Computed values

Task: estimate the r2SCAN-D4//ωB97X-D3(BJ) result for the gas-phase dissociative electron attachment e⁻ + SiMe3(NHtBu) → SiMe3⁻ + NHtBu (remark: not checked against measurements).
Answer: minimum energy thermochemically required for the reaction at 0 K 3.33 eV

Q: What does CCSD(T)//ωB97X-D3(BJ) give for the gas-phase ion-pair formation e⁻ + AlH2Me → AlHMe⁺ + H⁻ + e⁻ (remark: not checked against measurements)?
A: The minimum energy thermochemically required for the reaction at 0 K is 9.49 eV.

Task: estimate the ωB97M-V//ωB97X-D3(BJ) result for the gas-phase ion-pair formation e⁻ + MoCp2Cl → MoCp2⁺ + Cl⁻ + e⁻ (remark: not checked against measurements).
Answer: minimum energy thermochemically required for the reaction at 0 K 5.77 eV

Q: What does ωB97M-V//ωB97X-D3(BJ) give for the gas-phase dissociative ionization e⁻ + HfF4(NCMe) → HfF4⁺ + MeCN + 2 e⁻ (NCMe: acetonitrile) (remark: not checked against measurements)?
A: The minimum energy thermochemically required for the reaction at 0 K is 14.85 eV.

Q: What does B2GP-PLYP-D3(BJ)//ωB97X-D3(BJ) give for the gas-phase ion-pair formation e⁻ + Mo(EtCp)H2 → MoH2⁺ (rearranged) + EtCp⁻ + e⁻ (remark: not checked against measurements)?
A: The minimum energy thermochemically required for the reaction at 0 K is 8.90 eV.

Task: estimate the B2GP-PLYP-D3(BJ)//ωB97X-D3(BJ) result for the gas-phase dissociative electron attachment e⁻ + Ta(NtBu)H2 → TaH2 + NtBu⁻ (remark: not checked against measurements; a ground state's spin is unsure).
Answer: minimum energy thermochemically required for the reaction at 0 K 6.52 eV

Q: What does B2GP-PLYP-D3(BJ)//ωB97X-D3(BJ) give for the gas-phase dissociative ionization e⁻ + Cu(acac)(SMe2) → Cu(SMe2) + acac⁺ (rearranged) + 2 e⁻ (acac: acetylacetonato) (remark: not checked against measurements)?
A: The minimum energy thermochemically required for the reaction at 0 K is 12.68 eV.

Q: What does CCSD(T)//ωB97X-D3(BJ) give for e + TaH2F → F + TaH2+ + 2e (dissociative ionization, gas phase) (remark: not checked against measurements)?
A: The minimum energy thermochemically required for the reaction at 0 K is 14.26 eV.

Q: What does ωB97M-V//ωB97X-D3(BJ) give for the dipolar dissociation (DD) channel e⁻ + TiCl3Br → Br⁻ + [TiCl3]⁺ + e⁻ (gas phase) (remark: not checked against measurements)?
A: The minimum energy thermochemically required for the reaction at 0 K is 8.79 eV.

Q: What does B2GP-PLYP-D3(BJ)//ωB97X-D3(BJ) give for the gas-phase dissociative ionization e⁻ + CoCp(CO)2 → Co(CO)2⁺ + Cp + 2 e⁻ (remark: not checked against measurements)?
A: The minimum energy thermochemically required for the reaction at 0 K is 11.57 eV.

Task: estimate the r2SCAN-D4//ωB97X-D3(BJ) result for the gas-phase dissociative ionization e⁻ + Si(NH2)(OMe) → Si(NH2) + OCH3⁺ (rearranged) + 2 e⁻ (remark: not checked against measurements).
Answer: minimum energy thermochemically required for the reaction at 0 K 11.77 eV

Task: estimate the B2GP-PLYP-D3(BJ)//ωB97X-D3(BJ) result for the reaction MoO2Br(g) + e⁻ → MoO2⁻(g) + Br(g) (remark: not checked against measurements).
Answer: minimum energy thermochemically required for the reaction at 0 K 2.19 eV

Task: estimate the PBE0-D3(BJ)//ωB97X-D3(BJ) result for the gas-phase dissociative electron attachment e⁻ + MoCl3(NEtMe) → MoCl2(NEtMe)⁻ + Cl (remark: not checked against measurements).
Answer: minimum energy thermochemically required for the reaction at 0 K 2.22 eV

Q: What does CCSD(T)//ωB97X-D3(BJ) give for dissociative electron capture by gaseous SiClI to give SiI + Cl⁻ (remark: not checked against measurements)?
A: The minimum energy thermochemically required for the reaction at 0 K is 0.71 eV.

Task: estimate the PBE0-D3(BJ)//ωB97X-D3(BJ) result for the gas-phase ion-pair formation e⁻ + BCl3(py) → BCl2(py)⁺ + Cl⁻ + e⁻ (py: pyridine) (remark: not checked against measurements).
Answer: minimum energy thermochemically required for the reaction at 0 K 6.20 eV

Q: What does ωB97M-V//ωB97X-D3(BJ) give for the gas-phase dissociative electron attachment e⁻ + PhSH → C6H5S⁻ (SMILES [S]c1ccccc1) + H (parent molecule: benzenethiol) (remark: not checked against measurements)?
A: The minimum energy thermochemically required for the reaction at 0 K is 1.09 eV.

Task: estimate the CCSD(T)//ωB97X-D3(BJ) result for dissociative electron capture by gaseous TiF3(NH3) to give TiF2(NH3) + F⁻ (remark: not checked against measurements).
Answer: minimum energy thermochemically required for the reaction at 0 K 2.94 eV

Task: estimate the CCSD(T)//ωB97X-D3(BJ) result for the gas-phase electron-impact dissociative ionization SO2Cl2 + e⁻ → Cl⁺ + SO2Cl + 2e⁻ (remark: not checked against measurements).
Answer: minimum energy thermochemically required for the reaction at 0 K 15.44 eV

Task: estimate the ωB97M-V//ωB97X-D3(BJ) result for e + SiO2 → O + SiO+ + 2e (dissociative ionization, gas phase) (remark: not checked against measurements).
Answer: minimum energy thermochemically required for the reaction at 0 K 15.74 eV

Q: What does PBE0-D3(BJ)//ωB97X-D3(BJ) give for the reaction GaClI(g) + e⁻ → GaCl⁻(g) + I(g) (remark: not checked against measurements)?
A: The minimum energy thermochemically required for the reaction at 0 K is 0.77 eV.

Task: estimate the r2SCAN-D4//ωB97X-D3(BJ) result for dissociative electron ionisation of isolated Co(CO)2(NO) (products: Co(CO)2, NO⁺, 2 e⁻) (remark: not checked against measurements; the double hybrid and the other functionals disagree).
Answer: minimum energy thermochemically required for the reaction at 0 K 12.03 eV

Q: What does B2GP-PLYP-D3(BJ)//ωB97X-D3(BJ) give for the fragmentation of gaseous LaI2(OH) into LaI2 and OH⁻ upon electron capture (remark: not checked against measurements)?
A: The minimum energy thermochemically required for the reaction at 0 K is 3.61 eV.

Task: estimate the r2SCAN-D4//ωB97X-D3(BJ) result for e + PtOCl → O + PtCl+ + 2e (dissociative ionization, gas phase) (remark: not checked against measurements; a ground state's spin is unsure).
Answer: minimum energy thermochemically required for the reaction at 0 K 14.10 eV

Q: What does r2SCAN-D4//ωB97X-D3(BJ) give for the gas-phase ion-pair formation e⁻ + Hf(MeCp)2 → Hf(MeCp)⁺ + MeCp⁻ + e⁻ (remark: not checked against measurements; a ground state's spin is unsure)?
A: The minimum energy thermochemically required for the reaction at 0 K is 8.82 eV.

Q: What does CCSD(T)//ωB97X-D3(BJ) give for the gas-phase dissociative electron attachment e⁻ + TeH(SiMe3) → TeH + SiMe3⁻ (remark: not checked against measurements)?
A: The minimum energy thermochemically required for the reaction at 0 K is 1.97 eV.

Task: estimate the ωB97M-V//ωB97X-D3(BJ) result for the gas-phase dissociative electron attachment e⁻ + Rh(NMe2)2 → Rh(NMe2) + NMe2⁻ (remark: not checked against measurements).
Answer: minimum energy thermochemically required for the reaction at 0 K 2.03 eV

Q: What does B2GP-PLYP-D3(BJ)//ωB97X-D3(BJ) give for gas-phase O⁺ formation via e⁻ + CoO → Co + O⁺ + 2e⁻ (remark: not checked against measurements; the double hybrid and the other functionals disagree; spin-contaminated)?
A: The minimum energy thermochemically required for the reaction at 0 K is 17.01 eV.

Task: estimate the PBE0-D3(BJ)//ωB97X-D3(BJ) result for the gas-phase dissociative ionization e⁻ + IrOF → IrO + F⁺ + 2 e⁻ (remark: not checked against measurements; a ground state's spin is unsure).
Answer: minimum energy thermochemically required for the reaction at 0 K 22.43 eV

Task: estimate the r2SCAN-D4//ωB97X-D3(BJ) result for the gas-phase ion-pair formation e⁻ + CH3OO → O2⁻ + CH3⁺ + e⁻ (parent molecule: methylperoxyl radical) (remark: not checked against measurements).
Answer: minimum energy thermochemically required for the reaction at 0 K 11.00 eV

Q: What does ωB97M-V//ωB97X-D3(BJ) give for e + SiF2I2 → I + SiF2I+ + 2e (dissociative ionization, gas phase) (remark: not checked against measurements)?
A: The minimum energy thermochemically required for the reaction at 0 K is 11.21 eV.

Q: What does ωB97M-V//ωB97X-D3(BJ) give for the gas-phase ion-pair formation e⁻ + AlCl2(OSiH3) → AlCl2⁻ + SiH3O⁺ (rearranged) + e⁻ (remark: not checked against measurements)?
A: The minimum energy thermochemically required for the reaction at 0 K is 9.42 eV.

Q: What does PBE0-D3(BJ)//ωB97X-D3(BJ) give for the gas-phase ion-pair process e⁻ + MgCl(NCO) → MgCl⁺ + NCO⁻ + e⁻ (remark: not checked against measurements)?
A: The minimum energy thermochemically required for the reaction at 0 K is 8.98 eV.